With r2SCAN meta-GGA, we obtain for a random substitutional alloy of NbTaAs (Nb fraction 0.5) (I41md, No. 109) a heat of mixing of -1.5 meV/atom, a regular-solution coefficient of the mixing energy of -0.012 eV per shared site, a mass density of 10.07 g/cm³ and a relative volume deviation from Vegard's law of 0.0 %.

Calculations on a random alloy of Sb2S2.688Se0.312 (Pnma) with r2SCAN+rVV10 yield a heat of mixing of 2.5 meV/atom, a regular-solution coefficient of the mixing energy of 0.044 eV per shared site, a mass density of 4.70 g/cm³ and a relative volume deviation from Vegard's law of 0.0 %.